Simulation summary

The H-Be pair (H_i–Be_Ga) in gallium(III) arsenide (charge 0, atom: As with 1 H at 1.53 Å and 3 Ga at 2.46 to 2.47 Å, 1.5 Å from the defect) was studied in HSE06 ΔSCF on r2SCAN geometries (remark: such values missed their lab check; one k-point can split like atoms by about 0.3 eV), where its As 3d XPS chemical shift relative to the defect-free host equals 0.65 eV.
Zn on Ga's site next to interstitial H in CuAu-I ordered InGaAs2 (space group P-4m2) (In and Ga in alternate (001) planes (the real alloy is mostly random), charge 0, atom: As with 1 Zn at 2.39 Å, 1 Ga at 2.45 Å and 2 In at 2.61 Å, 2.4 Å from the defect) was studied in r2SCAN ΔSCF (remark: such values missed their lab check; one k-point can split like atoms by about 0.3 eV), where its As 3d XPS chemical shift relative to the defect-free host equals -0.18 eV, its initial-state As 3d binding-energy shift with respect to the pristine crystal equals -0.22 eV and its final-state contribution to the As 3d core-level shift relative to the perfect crystal equals 0.04 eV.
The vacancy-Te pair (V_As–Te_As) in aluminum arsenide (charge 0, atom: As with 4 Al at 2.44 to 2.46 Å, 4.1 Å from the defect) was studied in PBEsol ΔSCF on r2SCAN geometries (remark: such values missed their lab check; one k-point can split like atoms by about 0.3 eV), where its As 3d XPS chemical shift relative to the defect-free host equals -0.18 eV.
An As atom (bonded to 1 Si at 2.42 Å, 1 Ga at 2.48 Å and 1 In at 2.67 Å; bonded to the added Si; 0.5 Å into the In0.5Ga0.5As from the interface) at a Ga dangling bond (backed by three As) with Si in place of the Ga (charge +1; spin moment 1 μB; 1.0 Å into the In0.5Ga0.5As from the interface) in a stack of Al2O3/In0.5Ga0.5As(110) was studied in r2SCAN ΔSCF on HSE06 geometries (remark: atoms' shifts narrowly missed their lab check; one small model of the interface; the alloy is an ordered stand-in; the mean of any spin-split line), where its ΔBE(As 3d) vs. the interior average of defect-free In0.5Ga0.5As equals 0.37 eV.